Ti$_{4}$N$_{4}$SO (No. 8) by SevenNet-0 (machine-learned potential) (remark: doubtful: the cell and its end members may not have kept one structure) -> mixing enthalpy with respect to Cmc21 Ti$_{2}$N$_{2}$O and Cmc21 Ti$_{2}$N$_{2}$S 3.762 meV atom⁻¹